Simulation summary

BiCu7O12 [Im-3, No. 204], neutral vacancy on the Cu sublattice (V_Cu) (6-fold site), 40-atom cell, from the pure elements by MS-B86bl (remark: doubtful: it includes the strain energy of another functional's geometry) -> formation energy E_f 3.00 eV
In2Ga4P3Sb3 [P3m1], neutral In vacancy (next to 3 P and 1 Sb), 48-atom cell, from the pure elements by PBEsol -> formation energy E_f 2.75 eV
IrLa6P2Se3 [P-1, No. 2], neutral H in an interstitial position (H_i), 36-atom cell, from the pure elements by SOGGA (remark: doubtful: it includes the strain energy of another functional's geometry) -> formation energy E_f -0.60 eV
ZrSHCl [R3m], neutral S vacancy, 28-atom cell, from the pure elements by r²SCAN+rVV10 (remark: doubtful: it includes the strain energy of another functional's geometry) -> formation energy E_f 3.61 eV
In8P3As5 [P3m1, No. 156], neutral vacancy on the As sublattice (V_As) (site 2 of 5), 48-atom cell, from the pure elements by SevenNet-0 (machine-learned potential) -> formation energy E_f 1.41 eV
InIrY2 [P4/mmm, No. 123], neutral vacancy on the Ir sublattice (V_Ir), 32-atom cell, from the pure elements by r²SCAN+SOC (remark: doubtful: it includes the strain energy of another functional's geometry) -> formation energy E_f 1.12 eV
GaFeMnCr [F-43m, No. 216], neutral H in an interstitial position (H_i), 32-atom cell, from the pure elements by LDA (remark: doubtful: it includes the strain energy of another functional's geometry) -> formation energy E_f 0.24 eV
La2Pd5Ge2 [P4/mmm], neutral Pd vacancy (14-fold site), 36-atom cell, from the pure elements by BEEF-vdW (remark: doubtful: it includes the strain energy of another functional's geometry) -> formation energy E_f 1.72 eV
Ni4La2GeSi3 [P-4m2, No. 115], neutral vacancy on the Si sublattice (V_Si) (4-fold site), 30-atom cell, from the pure elements by HSE06 (remark: doubtful: it includes the strain energy of another functional's geometry) -> formation energy E_f 2.14 eV
Zn3SSe2 [Cm, No. 8], neutral vacancy on the Se sublattice (V_Se) (site 4 of 4), 36-atom cell, from the pure elements by r²SCAN -> formation energy E_f 3.76 eV
InZn7Sr2 [P-4m2, No. 115], neutral vacancy on the Zn sublattice (V_Zn) (site 1 of 5), 30-atom cell, from the pure elements by BEEF-vdW (remark: doubtful: it includes the strain energy of another functional's geometry) -> formation energy E_f 0.70 eV
GeS [Amm2], neutral Ge-on-S antisite (4-fold site), 24-atom cell, Ge-rich by HSE06 (remark: doubtful: it includes the strain energy of another functional's geometry) -> formation energy E_f 2.03 eV
Pd11In5 [P2/m], neutral Pd vacancy (site 6 of 7), 32-atom cell, In-rich by r²SCAN -> formation energy E_f 0.46 eV
Al3Ru8Ti5 [P2/m, No. 10], neutral vacancy on the Ru sublattice (V_Ru) (next to 6 Ru and 8 Ti), 32-atom cell, from the pure elements by rev-vdW-DF2 (remark: doubtful: it includes the strain energy of another functional's geometry) -> formation energy E_f 2.90 eV
Au3Y2Ca2 [R-3m, No. 166], neutral vacancy on the Ca sublattice (V_Ca), 28-atom cell, from the pure elements by PBEsol -> formation energy E_f 2.07 eV
Au2K3RbP2 [Pm, No. 6], neutral Au-on-K antisite (Au_K) (site 3 of 3), 32-atom cell, from the pure elements by HSE06 (remark: doubtful: it includes the strain energy of another functional's geometry) -> formation energy E_f 1.18 eV
AuCaF4 [I4/mcm, No. 140], neutral vacancy on the F sublattice (V_F), 24-atom cell, from the pure elements by HSE06 (remark: doubtful: it includes the strain energy of another functional's geometry) -> formation energy E_f 1.70 eV
Tl3BO3 [P63/m, No. 176], neutral vacancy on the B sublattice (V_B), 28-atom cell, from the pure elements by PBEsol -> formation energy E_f 8.18 eV
Pt3Sr [R-3m, No. 166], neutral vacancy on the Pt sublattice (V_Pt) (site 1 of 3), 36-atom cell, Sr-rich by MACE-MPA-0 (machine-learned potential) -> formation energy E_f 0.94 eV
Hf2NiCu3Ga2 [P3m1], neutral Ga vacancy (next to 6 Cu), 32-atom cell, from the pure elements by rev-vdW-DF2 (remark: doubtful: it includes the strain energy of another functional's geometry) -> formation energy E_f 2.30 eV
Ni2TiSi2 [I4/mmm, No. 139], neutral vacancy on the Ni sublattice (V_Ni), 25-atom cell, from the pure elements by LDA (remark: doubtful: it includes the strain energy of another functional's geometry) -> formation energy E_f 1.48 eV
CdPbOCl2 [P21/c, No. 14], neutral Cd-on-Pb antisite (Cd_Pb), 40-atom cell, from the pure elements by SOGGA (remark: doubtful: it includes the strain energy of another functional's geometry) -> formation energy E_f 1.23 eV
BiPd9Hf2 [P4/mmm, No. 123], neutral C in an interstitial position (C_i), 24-atom cell, from the pure elements by PBEsol -> formation energy E_f 2.86 eV
Zn2Ru2CaB [P4/mmm, No. 123], neutral vacancy on the B sublattice (V_B), 24-atom cell, from the pure elements by PBEsol -> formation energy E_f 2.28 eV